1. tetragonal Tm$_2$BiAuV$_4$O$_{16}$ [#115]: r2SCAN density 6.43 g/cm³
2. orthorhombic NiPdSi [#62]: r2SCAN density 8.59 g/cm³, energy above competing phases 22 meV/atom, cohesive energy 5.10 eV/atom, states at Fermi level 0.20 per eV per atom
3. KTlIn2Se4 [P4/mcc]: r2SCAN+rVV10 density 5.88 g/cm³, energy above competing phases 0 meV/atom, cohesive energy 3.31 eV/atom
4. cubic Mn$_4$GeAs$_3$ [#221]: r2SCAN density 6.11 g/cm³, energy above competing phases 88 meV/atom, cohesive energy 3.47 eV/atom, states at Fermi level 0.29 per eV per atom
5. cubic CaAg$_3$Ti$_4$O$_{12}$ [#204]: r2SCAN density 5.70 g/cm³, cohesive energy 5.56 eV/atom
6. tetragonal Ag$_2$O(SO$_4$)$_2$ [#109]: r2SCAN density 3.03 g/cm³, energy above competing phases 162 meV/atom, cohesive energy 3.64 eV/atom
7. monoclinic AgHgVO$_4$ [#15]: r2SCAN density 6.90 g/cm³, energy above competing phases -10 meV/atom, cohesive energy 4.22 eV/atom
8. triclinic K$_6$Fe$_6$SnSi$_{17}$O$_{48}$ [#1]: r2SCAN+U density 2.79 g/cm³, energy above competing phases 25 meV/atom